Computed values

| Crystal | Symmetry | System | Method | Result | observed |
|---|---|---|---|---|---|
| tetragonal Fe₆Ni₂N | No. 123 | - | r²SCAN | density ρ 7.62 g/cm3; E_hull (compound itself excluded from the hull) 125 meV atom⁻¹; atomization energy per atom 4.64 eV atom⁻¹; DOS(EF) 0.66 per eV per atom | - |
| trigonal Nb₂V₄O₉ | No. 165 | - | r²SCAN | density ρ 5.46 g/cm3; atomization energy per atom 6.45 eV atom⁻¹ | - |
| monoclinic Sc₄Se₅ | No. 14 | - | r2SCAN+rVV10 | density ρ 4.84 g/cm3; E_hull (compound itself excluded from the hull) 0 meV atom⁻¹; atomization energy per atom 5.34 eV atom⁻¹; DOS(EF) 0.41 per eV per atom | - |
| monoclinic MgCoCuZn₂As₃ | No. 11 | - | r2SCAN+rVV10 | density ρ 6.09 g/cm3; E_hull (compound itself excluded from the hull) 135 meV atom⁻¹; atomization energy per atom 3.14 eV atom⁻¹; DOS(EF) 0.26 per eV per atom | - |
| monoclinic Y₂ZnRuO₆ | No. 11 | - | r²SCAN | density ρ 5.97 g/cm3 | - |
| tetragonal SrRhN₂ | No. 123 | - | r²SCAN | density ρ 5.14 g/cm3; atomization energy per atom 4.53 eV atom⁻¹; DOS(EF) 0.289 per eV per atom | - |
| cubic In₃AlO₆ | No. 206 | NM calculation | r2SCAN+U | density ρ 6.51 g/cm3 | - |
| triclinic lithium iron fluorosulphate | No. 1 | - | r2SCAN+U | density ρ 3.31 g/cm3; E_hull (compound itself excluded from the hull) 17 meV atom⁻¹ | LiFe(SO4)F (triclinic, P-1): density = 3.23 g/cm³ |
| monoclinic Zn₂HfO₄ | No. 12 | - | r²SCAN | density ρ 7.59 g/cm3; E_hull (compound itself excluded from the hull) 42 meV atom⁻¹; atomization energy per atom 5.48 eV atom⁻¹ | - |
| triclinic FeSi₃P₅ | No. 1 | - | r2SCAN+rVV10 | density ρ 3.46 g/cm3; E_hull (compound itself excluded from the hull) 49 meV atom⁻¹; atomization energy per atom 4.36 eV atom⁻¹ | - |
| tetragonal Mn₂RhIr | No. 123 | - | r²SCAN | density ρ 12.40 g/cm3; E_hull (compound itself excluded from the hull) 6 meV atom⁻¹; atomization energy per atom 5.20 eV atom⁻¹; DOS(EF) 0.65 per eV per atom | - |
| hexagonal CoFe₃Rh₂O₉ | No. 193 | - | r2SCAN+U | density ρ 5.94 g/cm3; DOS(EF) 0.143 per eV per atom | - |